DFT results

r2SCAN predicts that a neutral phosphorus-on-indium antisite defect (P_In) (site 1 of 7) in In7N2PAs4 (Imm2, No. 44) (supercell of 28 atoms) has a largest shift of a host atom of 0.653 Å.
r2SCAN gives neutral interstitial tellurium (Te_i) in La8P3NTe4 (R-3m, No. 166) (supercell of 32 atoms) a largest shift of a host atom of 2.560 Å.
r2SCAN gives a neutral C interstitial in PdSbSe (P213) (24-atom cell) a largest shift of a host atom of 0.947 Å.
rVV10 gives neutral interstitial oxygen (O_i) in AsP (P3m1, No. 156) (supercell of 36 atoms) a largest shift of a host atom of 0.241 Å.
HSE06 predicts that a neutral Mg interstitial in Mg3ZnSn2O8 (Imm2) (28-atom cell) has a largest shift of a host atom of 2.679 Å.
r2SCAN gives neutral interstitial carbon (C_i) in Sc8C2O (C2/m, No. 12) (supercell of 33 atoms) a largest shift of a host atom of 0.109 Å.
HSE06 predicts that a neutral Nb vacancy in Li5NbO5 (C2/c) (44-atom cell) has a largest shift of a host atom of 1.595 Å.
r2SCAN+D3(BJ) predicts that a neutral Cu interstitial in NbTeBr3 (P2/c) (40-atom cell) has a largest shift of a host atom of 0.163 Å.
PBEsol predicts that neutral interstitial iodine (I_i) in silver mercury iodide (AgHg2I5) (P1, No. 1) (supercell of 32 atoms) has a largest shift of a host atom of 2.243 Å.
r2SCAN predicts that neutral interstitial carbon (C_i) in intermetallic Nb5Mo4Al (P4/mmm, No. 123) (supercell of 40 atoms) has a largest shift of a host atom of 0.444 Å.
r2SCAN gives neutral interstitial copper (Cu_i) in GaAl3B2P6 (C2, No. 5) (supercell of 36 atoms) a largest shift of a host atom of 0.079 Å.
r2SCAN gives neutral interstitial hydrogen (H_i) in intermetallic Hf2ZrPd9 (P4/mmm, No. 123) (supercell of 24 atoms) a largest shift of a host atom of 0.108 Å.
r2SCAN gives neutral interstitial oxygen (O_i) in rubidium potassium niobium oxide (Rb2KNbO4) (I-42m, No. 121) (supercell of 32 atoms) a largest shift of a host atom of 0.566 Å.
r2SCAN gives a neutral H interstitial in Ba2Pt3PdZn4 (P-4m2) (30-atom cell) a largest shift of a host atom of 0.110 Å.
HSE06 predicts that a neutral O vacancy (site 2 of 2) in ScGe2TaO8 (I-4) (24-atom cell) has a largest shift of a host atom of 0.374 Å.
r2SCAN gives a neutral O interstitial in AuRhO2 (P63/mmc) (32-atom cell) a largest shift of a host atom of 0.232 Å.